Ti2Si [P63/mmc], (10-10)-oriented surface, t_film = 7.6 Å; PET-MAD-S 1.6+D3(BJ) (machine-learned potential); surface energy 2.72 J/m2
NaIBr3 [P-1], (001)-oriented surface, t_film = 16.1 Å; r2SCAN (remark: doubtful: it includes the strain energy of another functional's geometry); surface energy 0.06 J/m2
Sn2Te5 [C2/m], (010)-oriented surface, t_film = 10.7 Å; WC (remark: doubtful: it includes the strain energy of another functional's geometry); surface energy 0.39 J/m2
SrNiH6 [R-3m], (11-20)-oriented surface, t_film = 11.6 Å; BEEF-vdW (remark: doubtful: it includes the strain energy of another functional's geometry); surface energy 0.63 J/m2
Y2HfN3 [P-3m1], (10-10)-oriented surface, t_film = 8.6 Å; PBEsol; surface energy 2.46 J/m2
NiAgCu2 [I4/mmm], (100)-oriented surface, t_film = 5.6 Å; r2SCAN; surface energy 1.65 J/m2
HfAuIn [I4/mmm], (110) surface, 4.8 Å film; HSE12 (remark: doubtful: it includes the strain energy of another functional's geometry); surface energy 1.27 J/m2
CaIrGaSn [Cmc21], (010)-oriented surface, t_film = 10.5 Å; HSEsol+SOC (remark: doubtful: it includes the strain energy of another functional's geometry); surface energy 0.88 J/m2